Calculated properties

At the GGA-PBEsol level, Zn2GeSeS3 in #8 shows an electron effective mass m* of 0.25 m_0.
According to HSE, ordered Hg0.25Cd0.75S0.5Se0.5 in #160 has a formation enthalpy of -0.65 eV per atom.
According to GGA-PBEsol, ordered Sn0.25Si0.75S2 in #81 has a ⟨ε_∞⟩ of 5.693, a lattice thermal conductivity at room temperature, averaged over x, y and z of 3.746 W m-1 K-1, a lattice contribution to the thermal conductivity normal to the c axis at room temperature of 3.939 W m-1 K-1, a lattice thermal conductivity in the c direction at room temperature of 3.359 W m-1 K-1, a directionally averaged lattice thermal conductivity at room temperature without isotope scattering of 3.791 W m-1 K-1 and a n_avg (long-wavelength limit, mean over directions) of 2.386.
At the GGA-PBEsol level, GeGa2O4 in #40 ((010)-plane biaxial strain: -1%) shows a minimum optical phonon frequency ω_min at the Γ point (imaginary modes negative) of 31.71 cm⁻¹, a ⟨ε_∞⟩ of 3.934 and a n_avg (long-wavelength limit, mean over directions) of 1.983.
According to GGA-PBEsol, Tl2HgSiSe4 in #121 (remark: doubtful: the gap is so narrow that the bands may be crossed or inverted) has a calculated electronic band gap of 0.04 eV.
At the GGA-PBEsol level, ordered Mg0.5Zn0.5O in #59 shows a formation enthalpy of -2.08 eV per atom.
At the GGA-PBEsol level, ordered ScTe0.5Se0.5 in #187 (+3% uniaxial deformation along [0001]) shows a density of states within about 0.2 eV of the Fermi energy of 0.809 states/eV per atom, a ⟨v_F⟩ of 2.963 10⁵ m/s, a directionally averaged bare plasma frequency of 3.143 eV, an in-plane Drude plasma frequency of 3.038 eV, a Drude plasma energy ħω_p along the c axis of 3.344 eV and a directionally averaged resistivity–mean free path product of 17.80 10⁻¹⁶ Ω m².
According to DFT-LDA, ordered Sc0.5In0.5N in #156 (-3% uniaxial deformation along [1-100]) has a volume per atom of 14.4 Å³ per atom.
At the GGA-PBEsol level, TiWCu in #129 shows a C33 of 314.2 GPa, a C44 of 85.22 GPa, a directionally averaged bare plasma frequency of 4.492 eV, an in-plane Drude plasma frequency of 4.888 eV, a Drude plasma energy ħω_p along the c axis of 3.570 eV and a directionally averaged resistivity–mean free path product of 11.37 10⁻¹⁶ Ω m².
According to MS1, ordered Rb0.5K0.5LiSe in #99 ((110)-plane biaxial strain: +3%) has an E_strained − E_unstrained of 7.102 meV per atom and a mean in-plane stress σ_∥ (positive = tensile) of 1.388 GPa.
At the OFR2 level, GaAl4Sb2As3 in R3m (remark: doubtful: the gap is so narrow that the bands may be crossed or inverted) shows a calculated minimum direct band gap of 0.127 eV.
At the PET-MAD-S 1.6 (machine-learned potential) level, ordered Ge0.5SiSn0.5C in #156 shows a modulus of rigidity (Hill average) of 77.70 GPa, a VRH Young's modulus of 193.0 GPa, a C11 of 215.5 GPa, a C12 of 67.37 GPa, a C13 of 66.38 GPa and a C33 of 302.5 GPa.
At the PBEsol+D3(BJ)-ATM level, ZnSnF6 in #225 shows an electron effective mass m* of 0.43 m_0.
At the MACE-MPA-0 (machine-learned potential) level, V4Fe5CoAl2 in #139 shows a formation enthalpy of -0.25 eV per atom.
At the GGA-PBEsol level, AuGaS2 in #122 (same cell size and shape as AgGaS2) shows a minimum optical phonon frequency ω_min at the Γ point (imaginary modes negative) of -26.63 cm⁻¹.
At the PET-OMat-S (machine-learned potential) level, Cd4Se3Te in R3m shows a volume per atom of 31.4 Å³ per atom.
At the r²SCAN level, HfTi2Re in #71 shows a formation enthalpy of -0.28 eV per atom.
At the r²SCAN level, ordered Sn0.5Ge0.5 in #164 (pressurized to 1 GPa) shows a volume per atom of 28.5 Å³ per atom.
At the DFT-LDA level, CaMg2Au2 in #139 shows a volume per atom of 21.1 Å³ per atom.
At the DFT-LDA level, MgAg2GeSe4 in I-4 shows a calculated electronic band gap of 0.37 eV.
At the HSE level, SnSH2 in #8 (same cell size and shape as GeSH2) shows a calculated electronic band gap of 2.64 eV.
At the r²SCAN level, Y3CoAl3Sn2 in #189 shows a calculated electronic band gap of 0.00 eV.
At the HSE level, ordered Ni5Sn0.5Si0.5 in #12 (remark: doubtful: the cell isn't fully relaxed) shows a volume per atom of 11.6 Å³ per atom.
At the r²SCAN level, BeZn3SeTe3 in #25 shows a calculated electronic band gap of 1.83 eV.